Simulation summary

1. SnTiO4 [I-4m2], (100) surface, d_slab = 5.7 Å: rigid-ion Morse (force field) surface formation energy 1.58 J/m2
2. wurtzite CdTe [P63mc], (11-20) surface, d_slab = 13.8 Å: PET-OMat-S (machine-learned potential) surface formation energy 0.16 J/m2
3. GaAl2P2As [Imm2], (010) surface, d_slab = 11.7 Å: PET-OMat-S (machine-learned potential) surface formation energy 0.91 J/m2
4. beta-Sn3N4, (0001) surface, d_slab = 3.5 Å: GGA-PBE surface formation energy 0.79 J/m2
5. AlInN2 [Pna21], (010) surface, d_slab = 6.6 Å: PBE+D3 (remark: doubtful: it includes the strain energy of another functional's geometry) surface formation energy 1.98 J/m2
6. dhcp Al, (0001) surface, d_slab = 16.5 Å: r²SCAN surface formation energy 0.95 J/m2 [experimental value: Al (Fm-3m): mean surface energy = 0.98 J/m²]
7. Ga3PAs2 [P63mc], (10-10) surface, 3.4 Å film: r2SCAN+D3(BJ) (remark: doubtful: it includes the strain energy of another functional's geometry) surface formation energy 0.65 J/m2
8. AlInAsSb [R3m], (11-20) surface, d_slab = 4.3 Å: GGA-PBE (remark: doubtful: it includes the strain energy of another functional's geometry) surface formation energy 0.39 J/m2
9. PtSeTe [Cm], (010) surface, d_slab = 3.9 Å: rev-vdW-DF2 (remark: doubtful: it includes the strain energy of another functional's geometry) surface formation energy 0.74 J/m2
10. AuPtTi2 [P4/mmm], (110) surface, d_slab = 8.0 Å: GGA-PBEsol surface formation energy 1.91 J/m2
11. LiBGeO4 [I-4], (100) surface, d_slab = 4.6 Å: SevenNet-l3i5 (machine-learned potential) surface formation energy 0.63 J/m2
12. Al4CoLa [Pmma], (001) surface, d_slab = 20.8 Å: GGA-PBE (remark: doubtful: it includes the strain energy of another functional's geometry) surface formation energy 1.08 J/m2
13. ZrSiO4 [F-43m], (110) surface, d_slab = 8.8 Å: SevenNet-l3i5 (machine-learned potential) surface formation energy 1.34 J/m2
14. ZnGeN2 [R3m], (11-20) surface, d_slab = 8.1 Å: GGA-PBEsol (remark: doubtful: it includes the strain energy of another functional's geometry) surface formation energy 1.32 J/m2
15. MnP-type NiSi [Pnma], (110) surface, 8.4 Å film: PET-OMat-S (machine-learned potential) surface formation energy 1.71 J/m2
16. β-SrSi2 [I41/amd], (110) surface, d_slab = 4.7 Å: MACE-MPA-0 (machine-learned potential) surface formation energy 0.69 J/m2
17. MgSb2 [P21/m], (010) surface, 8.1 Å film: PET-MAD-S 1.6 (machine-learned potential) surface formation energy 0.15 J/m2
18. Cr2BaAs2 [I4/mmm], (101) surface, d_slab = 3.8 Å: GGA-PBE (remark: not the ground state; doubtful: it includes the strain energy of another functional's geometry) surface formation energy 0.87 J/m2
19. In3PAs2 [P3m1], (11-20) surface, d_slab = 8.5 Å: optB88-vdW (remark: doubtful: it includes the strain energy of another functional's geometry) surface formation energy 0.62 J/m2
20. Zn6SeTe5 [C2], (100) surface, d_slab = 19.1 Å: PW91 (remark: doubtful: it includes the strain energy of another functional's geometry) surface formation energy 0.29 J/m2
21. Al4CuRu [R-3m], (11-20) surface, d_slab = 8.1 Å: PET-OMat-S (machine-learned potential) surface formation energy 1.31 J/m2
22. CdZn2S2Se [Imm2], (100) surface, 3.9 Å film: AM05 (remark: doubtful: it includes the strain energy of another functional's geometry) surface formation energy 0.34 J/m2
23. zinc-blende InP, (110) surface, d_slab = 12.5 Å: MACE-MPA-0 (machine-learned potential) surface formation energy 0.56 J/m2 [experimental value: surface energy = 0.86 J/m² ((110) face, fracture surface energy)]
24. WTiC [P3m1], (11-20) surface, d_slab = 6.0 Å: GGA-PBEsol (remark: doubtful: it includes the strain energy of another functional's geometry) surface formation energy 3.64 J/m2
25. Sc3In2N5 [C2/m], (100) surface, 14.0 Å film: PET-MAD-S 1.6 (machine-learned potential) surface formation energy 3.08 J/m2
26. PtAs [P63/mmc], (11-20) surface, 7.8 Å film: LDA (remark: doubtful: it includes the strain energy of another functional's geometry) surface formation energy 0.77 J/m2
27. AlGaTi2 [Pmmm], (110) surface, d_slab = 4.6 Å: PET-OMat-S (machine-learned potential) surface formation energy 1.54 J/m2
28. fluorite-type CuAl2 [Fm-3m], (111) surface, d_slab = 9.9 Å: r²SCAN surface formation energy 1.43 J/m2
29. TaMoW2N4 [P3m1], (11-20) surface, d_slab = 5.8 Å: SevenNet-0 (machine-learned potential) surface formation energy 1.38 J/m2
30. AlGaNP [P3m1], (11-20) surface, d_slab = 7.0 Å: PBE+D3(BJ) (remark: doubtful: it includes the strain energy of another functional's geometry) surface formation energy 0.62 J/m2
31. Sn2Ni3Sb2 [C2/m], (001) surface, d_slab = 15.6 Å: SevenNet-0 (machine-learned potential) surface formation energy 0.48 J/m2
32. CdMgSSe [P3m1], (11-20) surface, d_slab = 4.2 Å: MACE-MPA-0+D3(BJ) (machine-learned potential) surface formation energy 0.49 J/m2